Simulation summary

SiN(C(CH3)(NCH3))(CH3) adsorbed on Sc/Si-terminated ScSi(010) (axes c < a < b) by rev-vdW-DF2 (remark: the program warned about an electronic state) → minimum adsorbate–surface N–Sc distance 2.26 Å, d_min(Si_ads-Si_surf) 2.31 Å, minimum adsorbate–surface Si–Sc distance 2.77 Å, d_max(C-N) within the adsorbate 1.48 Å, d(C–C) in the adsorbate 1.50 Å, intramolecular N–Si bond length of the adsorbed species 1.98 Å